Calculated properties

Compound	Theory	Remark	Result
melt-quenched amorphous In₂₃.₈Ga₁₀.₁Sn₅.₁O₆₁	r2SCAN+rVV10	a learned potential made the glass; this method failed its lab check; its conductivities tend to be low	Allen-Feldman thermal conductivity at 600 K 0.884 W/m·K
melt-quenched amorphous germanium-silicon-tellurium-selenium (5 at.% Ge, 15 at.% Si, 45 at.% Te and 35 at.% Se)	r2SCAN+rVV10	a learned potential made the glass; the alloy has partly unmixed; this method failed its lab check; its conductivities tend to be low	Allen-Feldman thermal conductivity at 600 K 0.120 W/m·K
melt-quenched amorphous antimony-tellurium-selenium (35 at.% Sb, 27 at.% Te and 38 at.% Se)	r2SCAN+rVV10	a learned potential made the glass; this method failed its lab check; its conductivities tend to be low	Allen-Feldman thermal conductivity at 600 K 0.169 W/m·K
a-Al0.4Ta0.37Zr0.18Si0.05Ox	r2SCAN+rVV10	a learned potential made the glass; this method failed its lab check; its conductivities tend to be low	Allen-Feldman thermal conductivity at 100 K 0.377 W/m·K; Allen-Feldman thermal conductivity at 150 K 0.537 W/m·K; Allen-Feldman thermal conductivity at 200 K 0.658 W/m·K; Allen-Feldman thermal conductivity at 250 K 0.749 W/m·K; Allen-Feldman thermal conductivity at 400 K 0.905 W/m·K; Allen-Feldman thermal conductivity at 500 K 0.957 W/m·K